| crystal | space group | system | theory | remark | result |
|---|---|---|---|---|---|
| orthorhombic ordered Hf0.5Zr0.5O2 | Cmmm | yttrium-for-zirconium substitution (YZr) | HSE06 hybrid DFT | a lower state may be missing; a further charge may be stable; not checked against measurements | highest stable charge 1 e; lowest stable charge -1 e |
| In4AsP3 | P-43m | interstitial Zn, an ordered alloy | DD-RSH-CAM | a lower state may be missing; a further charge may be stable; this method missed its lab check | highest stable charge 2 e; lowest stable charge 0.00 e |
| 2H-MoS2 | - | silver-for-molybdenum substitution (AgMo) | DD-RSH-CAM | a further charge may be stable | highest stable charge 0.00 e |
| 2H-WSe2 | P63/mmc | Pb on W's site | r²SCAN+rVV10 with HSE06 band edges | a charge may not be stable | highest stable charge 1 e |
| InN | - | copper-for-indium substitution (CuIn) | DD-RSH-CAM | a further charge may be stable; this method missed its lab check | highest stable charge 2 e; lowest stable charge 0.00 e |
| 4H-SiC | - | molybdenum at an interstitial site (Mo_i) | r²SCAN with HSE06 band edges | a lower state may be missing; a charge may not be stable | highest stable charge 4 e |
| rutile MgF2 | P42/mnm | interstitial As | HSE06 hybrid DFT | a lower state may be missing; the carriers may be the host's own; a charge may not be stable; this method missed its lab check | highest stable charge 5 e |
| bixbyite Dy2O3 | - | arsenic at an interstitial site (As_i) | DD-RSH-CAM | a lower state may be missing; this method missed its lab check | highest stable charge 5 e; lowest stable charge -3 e |
| monoclinic As2Se3 | C2/m | gallium-for-arsenic substitution (GaAs), 4i lattice site, nearest-neighbour shell of 6 Se atoms, mean separation 2.68 Å | r²SCAN+rVV10 with HSE06 band edges | a charge may not be stable; a further charge may be stable; this method missed its lab check | highest stable charge 0.00 e |
| ZrO2 | P42/nmc | Cd on Zr's site | r²SCAN with HSE06 band edges | a further charge may be stable | highest stable charge 0.00 e; lowest stable charge -2 e |
| GaN | - | barium-for-gallium substitution (BaGa) | HSE06 hybrid DFT | not checked against measurements | highest stable charge 1 e; lowest stable charge -1 e |
| GaSb | - | boron at an interstitial site (B_i) | r²SCAN+rVV10 with HSE06 band edges | a lower state may be missing; the guest may have taken a host atom's site | highest stable charge 1 e |
| C | Fd-3m | Mn on C's site | r²SCAN with HSE06 band edges | this method missed its lab check | highest stable charge 1 e; lowest stable charge -1 e |
| rhombohedral GeTe | - | aluminum-for-germanium substitution (AlGe) | DD-RSH-CAM | a charge may not be stable; this method missed its lab check | highest stable charge 1 e |
| InAs | - | silicon-for-arsenic substitution (SiAs) | HSE06 hybrid DFT | this method missed its lab check | highest stable charge 0.00 e; lowest stable charge -1 e |
| AlN | - | lanthanum-for-aluminum substitution (LaAl) | DD-RSH-CAM | - | highest stable charge 2 e; lowest stable charge 0.00 e |
| beta-Ga2O3 | - | nitrogen at an interstitial site (N_i) | HSE06 hybrid DFT | a lower state may be missing; a further charge may be stable; this method missed its lab check | highest stable charge 3 e |
| β-Si3N4 | P63/m | interstitial O | r²SCAN with HSE06 band edges | a lower state may be missing; a charge may not be stable; the carriers may be the host's own | highest stable charge 1 e |
| cubic BN | F-43m | tin-for-boron substitution (SnB) | r²SCAN with HSE06 band edges | a further charge may be stable; this method missed its lab check | highest stable charge 1 e; lowest stable charge 0.00 e |
| tetragonal BaTiO3 | P4mm | silicon-for-titanium substitution (SiTi) | DD-RSH-CAM | the perfect host is probably unstable at 0 K; the carriers may be the host's own; a charge may not be stable | highest stable charge 2 e |
| MgO | - | copper at an interstitial site (Cu_i) | HSE06 hybrid DFT | a lower state may be missing; a further charge may be stable; this method missed its lab check | highest stable charge 2 e; lowest stable charge 0.00 e |
| α-MoTe2 | - | silicon-for-molybdenum substitution (SiMo) | DD-RSH-CAM | - | highest stable charge 1 e |
| β-MoSi2 | P6_222 | tantalum at an interstitial site (Ta_i) | HSE06 hybrid DFT | a lower state may be missing; the guest may have taken a host atom's site; a further charge may be stable; this method missed its lab check | highest stable charge 1 e; lowest stable charge -1 e |
| InSb | - | fluorine at an interstitial site (F_i) | r²SCAN+rVV10 with HSE06 band edges | a lower state may be missing; this method missed its lab check | highest stable charge 0.00 e; lowest stable charge -1 e |
| cubic Y2O3 | - | aluminum at an interstitial site (Al_i) | r²SCAN with HSE06 band edges | a lower state may be missing; a further charge may be stable | highest stable charge 3 e; lowest stable charge 2 e |
| cuprite Cu2O | - | cadmium-for-copper substitution (CdCu) | HSE06 hybrid DFT | this method missed its lab check | highest stable charge 1 e |
| alpha-GeSe | Pnma | nickel at an interstitial site (Ni_i) | DD-RSH-CAM | a lower state may be missing; a further charge may be stable; this method missed its lab check | highest stable charge 2 e; lowest stable charge 0.00 e |
| Ge | - | iron substitutional (FeGe) | DD-RSH-CAM | a further charge may be stable; this method missed its lab check | highest stable charge 0.00 e |
| 2H-WS2 | - | antimony-for-tungsten substitution (SbW) | DD-RSH-CAM | this method missed its lab check | highest stable charge 0.00 e |
| LiNbO3-type LiTaO3 | - | gallium-for-lithium substitution (GaLi) | HSE06 hybrid DFT | a further charge may be stable | highest stable charge 2 e; lowest stable charge 0.00 e |
| ferroelectric LiNbO3 | R3c | Zr on Nb's site | HSE06 hybrid DFT | - | highest stable charge 3 e; lowest stable charge -1 e |
| zinc-blende BP | F-43m | S on P's site | r²SCAN with HSE06 band edges | a further charge may be stable; this method missed its lab check | highest stable charge 1 e; lowest stable charge 0.00 e |